Simulation summary

Q: What does r2SCAN give for rhombohedral Al1 Pd1 (R-3m)?
A: The near-Fermi-level density of states (DOS, window half-width ≈ 0.4 eV) is 0.303 states/eV per atom and the maximum zone-centre vibrational frequency of the computational cell is 277.8 cm⁻¹.

Task: estimate the rev-vdW-DF2 result for tetragonal Au3 Rh1 Ta4 (I4/mmm).
Answer: near-Fermi-level density of states (DOS, window half-width ≈ 0.4 eV) 0.664 states/eV per atom

Task: estimate the r²SCAN+rVV10 result for orthorhombic Hf1 Mg1 Ni2 (Cmmm).
Answer: near-Fermi-level density of states (DOS, window half-width ≈ 0.4 eV) 0.600 states/eV per atom

Q: What does rev-vdW-DF2 give for hexagonal C2 Ta1 Ti3 (P63/mmc)?
A: The near-Fermi-level density of states (DOS, window half-width ≈ 0.4 eV) is 0.610 states/eV per atom.

Task: estimate the HSE03 result for rhombohedral In5 Ni6 Sn1 (R32) (shear strain of +0.75% between the [0001] and [1-100] directions).
Answer: near-Fermi-level density of states (DOS, window half-width ≈ 0.4 eV) 0.376 states/eV per atom, energy relative to the unstrained structure 0.138 meV/atom and τ 0.357 GPa

Task: estimate the r2SCAN result for orthorhombic N2 Ni3 Si4 Sr2 Zn1 (C222).
Answer: near-Fermi-level density of states (DOS, window half-width ≈ 0.4 eV) 0.338 states/eV per atom, maximum zone-centre vibrational frequency of the computational cell 958.1 cm⁻¹ and ΔH_mix relative to SrNi2Si2N (I4/mmm) and SrZn2Si2N (I4/mmm) -1.562 meV/atom

Q: What does AM05 give for orthorhombic Au1 Co1 Mn1 Pt1 (Pmmm) (remark: not the ground state)?
A: The near-Fermi-level density of states (DOS, window half-width ≈ 0.4 eV) is 1.155 states/eV per atom and the maximum site-projected spin moment is 3.766 μB.

Q: What does N12 give for tetragonal Hf1 In6 Sc4 Ti1 (I4/mmm)?
A: The near-Fermi-level density of states (DOS, window half-width ≈ 0.4 eV) is 0.904 states/eV per atom and the maximum site-projected spin moment is 0.000 μB.

Task: estimate the r²SCAN-L result for AlB2-type calcium disilicide (P6/mmm).
Answer: near-Fermi-level density of states (DOS, window half-width ≈ 0.4 eV) 0.498 states/eV per atom

Q: What does AM05 give for tetragonal Ge4 Hf1 Ta4 Ti3 (I4mm)?
A: The near-Fermi-level density of states (DOS, window half-width ≈ 0.4 eV) is 0.568 states/eV per atom.

Q: What does AM05 give for orthorhombic Al1 Ta1 Zr4 (Amm2)?
A: The near-Fermi-level density of states (DOS, window half-width ≈ 0.4 eV) is 1.087 states/eV per atom.

Q: What does HSE06 give for monoclinic La6 N4 S1 Se1 (C2/m)?
A: The near-Fermi-level density of states (DOS, window half-width ≈ 0.4 eV) is 0.194 states/eV per atom and the ΔH_mix relative to La3N2S (P-3m1) and La3N2Se (P-3m1) is 3.768 meV/atom.

Task: estimate the r²SCAN+SOC result for trigonal C3 N3 Ta2 V4 (P3m1).
Answer: near-Fermi-level density of states (DOS, window half-width ≈ 0.4 eV) 0.510 states/eV per atom

Q: What does PBEsol give for orthorhombic Au6 Ga1 Si1 Sr4 (Fmm2)?
A: The near-Fermi-level density of states (DOS, window half-width ≈ 0.4 eV) is 0.470 states/eV per atom and the maximum zone-centre vibrational frequency of the computational cell is 314.0 cm⁻¹.

Q: What does PBEsol give for tetragonal Pb1 Rh4 Si3 Y4 (I4mm)?
A: The near-Fermi-level density of states (DOS, window half-width ≈ 0.4 eV) is 0.694 states/eV per atom, the G_Hill is 56.63 GPa, the Young's modulus (Voigt–Reuss–Hill average) is 144.3 GPa, the maximum zone-centre vibrational frequency of the computational cell is 327.9 cm⁻¹, the ΔH_mix relative to YRhSi (P4/nmm) and YRhPb (P4/nmm) is 46.34 meV/atom and the νH is 0.274.

Q: What does PBEsol+D3(BJ) give for monoclinic Ag6 Au2 Cd1 Zn3 (C2/m)?
A: The near-Fermi-level density of states (DOS, window half-width ≈ 0.4 eV) is 0.275 states/eV per atom.

Task: estimate the HISS result for TaW2C2 (C2/m).
Answer: near-Fermi-level density of states (DOS, window half-width ≈ 0.4 eV) 0.290 states/eV per atom

Task: estimate the PBEsol result for monoclinic Ca3 N4 Sb4 Sr1 (Cm).
Answer: near-Fermi-level density of states (DOS, window half-width ≈ 0.4 eV) 0.136 states/eV per atom, maximum zone-centre vibrational frequency of the computational cell 629.8 cm⁻¹ and ΔH_mix relative to CaSbN (P21/m) and SrSbN (P21/m) 10.09 meV/atom

Task: estimate the TPSS result for monoclinic B2 Fe2 Ga1 (P2/m).
Answer: near-Fermi-level density of states (DOS, window half-width ≈ 0.4 eV) 0.363 states/eV per atom, spin polarization near the Fermi level -5.08 % and maximum site-projected spin moment 1.419 μB

Task: estimate the r2SCAN result for trigonal Fe1 Sc5 Te6 (P-31m).
Answer: near-Fermi-level density of states (DOS, window half-width ≈ 0.4 eV) 0.675 states/eV per atom, spin polarization near the Fermi level -16.89 % and maximum site-projected spin moment 2.932 μB

Q: What does MS-PBEl give for beta-niobium subnitride?
A: The near-Fermi-level density of states (DOS, window half-width ≈ 0.4 eV) is 0.417 states/eV per atom.

Task: estimate the mBEEF result for GdIr2Si2 (I4/mmm).
Answer: near-Fermi-level density of states (DOS, window half-width ≈ 0.4 eV) 0.308 states/eV per atom and maximum site-projected spin moment 6.914 μB

Task: estimate the LDA (VWN) result for MgZr4Cu (P4/mmm).
Answer: near-Fermi-level density of states (DOS, window half-width ≈ 0.4 eV) 0.879 states/eV per atom

Task: estimate the HSE06 result for Gd3InO (P-4m2).
Answer: near-Fermi-level density of states (DOS, window half-width ≈ 0.4 eV) 0.453 states/eV per atom and maximum site-projected spin moment 7.131 μB

Task: estimate the AM05 result for monoclinic Al3 Mg1 Sr2 (Cm).
Answer: near-Fermi-level density of states (DOS, window half-width ≈ 0.4 eV) 0.487 states/eV per atom

Q: What does HSE06 give for LaRh2PtB (P4/mmm)?
A: The near-Fermi-level density of states (DOS, window half-width ≈ 0.4 eV) is 0.119 states/eV per atom.

Task: estimate the HSE06 result for rhombohedral Ag1 Au2 In6 Ni3 (R-3) ((0001) plane strained biaxially by +3%).
Answer: near-Fermi-level density of states (DOS, window half-width ≈ 0.4 eV) 0.373 states/eV per atom, energy relative to the unstrained structure 16.20 meV/atom and average in-plane stress (σxx + σyy)/2 (tensile > 0) 4.112 GPa

Task: estimate the LDA result for monoclinic Ge1 Se1 Te1 Y3 (C2).
Answer: near-Fermi-level density of states (DOS, window half-width ≈ 0.4 eV) 0.331 states/eV per atom

Q: What does BLYP give for orthorhombic Hf5 Pd4 V1 (Cmmm)?
A: The near-Fermi-level density of states (DOS, window half-width ≈ 0.4 eV) is 0.876 states/eV per atom, the spin polarization near the Fermi level is -5.63 % and the maximum site-projected spin moment is 1.624 μB.

Task: estimate the rVV10 result for orthorhombic Mo1 S4 Zr1 (Pmmn) (under uniaxial strain of +1.2% in the [100] direction).
Answer: near-Fermi-level density of states (DOS, window half-width ≈ 0.4 eV) 0.612 states/eV per atom, energy relative to the unstrained structure 1.354 meV/atom and uniaxial tensile stress (negative in compression) 1.524 GPa

Q: What does HISS give for tetragonal Ag2 Ca1 In1 (I4/mmm)?
A: The near-Fermi-level density of states (DOS, window half-width ≈ 0.4 eV) is 0.338 states/eV per atom.

Q: What does r²SCAN+rVV10 give for V2CrS6 (P-31m)?
A: The near-Fermi-level density of states (DOS, window half-width ≈ 0.4 eV) is 0.498 states/eV per atom, the spin polarization near the Fermi level is 82.03 %, the maximum zone-centre vibrational frequency of the computational cell is 368.6 cm⁻¹ and the maximum site-projected spin moment is 2.599 μB.